Calculated properties

CaPtCu4 [P-6m2]
functional: TM
density of states within about 0.2 eV of the Fermi level: 0.299 states/eV per atom